Simulation summary

[HISS] InFeGaF6 [C2], ↑↑ spin arrangement: computed E_g = 4.78 eV
[HSEsol] BaZn2Si [Cmcm]: computed E_g = 0.00 eV